Calculations on WY2N2O2 (space group No. 187) (at 2.5 GPa) with r²SCAN yield a DOS near EF (about ±0.2 eV) of 0.326 states/eV per atom.
With r²SCAN, we obtain for In3Ca2As3 (space group No. 99) (+1% uniaxial strain along [110]) a DOS near EF (about ±0.2 eV) of 0.260 states/eV per atom.
Calculations on La2RuAlO6 (space group P4/mmm) with PBE yield a DOS near EF (about ±0.2 eV) of 0.291 states/eV per atom, a spin polarization near the Fermi level of -24.19 % and a largest local magnetic moment (spin contribution) of 0.515 μB.
Calculations on Co3Pd2Ge2Si3 (space group Cmmm) (at 8 GPa) with PBEsol yield a DOS near EF (about ±0.2 eV) of 0.656 states/eV per atom.